Simulation summary

O-vacancy defect in amorphous InGaZnO4, 168-atom sample no. 4, Fermi level at the conduction band minimum, against ½O2 by HISS (remark: a learned potential made the glass; not checked against measurements) => min. E_f over sites (charge state +2) 3.10 eV, min. E_f over sites (charge state 0) 3.11 eV
α-cristobalite SiO2(101) with 4.9 single silanols per nm², Si atom (in C2H9N2Si; bonded to N and 2 C, and to O of the surface) of the adsorbed product of the step O-SiMe2(NMe2)* + N2H4 → O-SiMe2(NHNH2)* + HNMe2 (earlier: SiMe2(NMe2)2 binds at O-H and loses NMe2 as HNMe2), coverage 0.61 per nm² by r2SCAN+rVV10 (remark: the product may have lower forms) => Si–N bond length 1.73 Å, shortest Si–C bond 1.85 Å, largest bond length d(Si–C) 1.86 Å, Si(adsorbate)-O(surface) bond distance 1.64 Å, height above the topmost non-hydrogen atom of the adsorbate-free surface 1.6 Å